DFT results

hexagonal HfPtAl in #189, (11$\bar{2}$1) facet by RPBE (remark: on the PtAl side of (11−21), with the saddle 0.39 eV below the gas) -> E$_{a}$(CO(g) dissociative adsorption, RPBE) 0.00 eV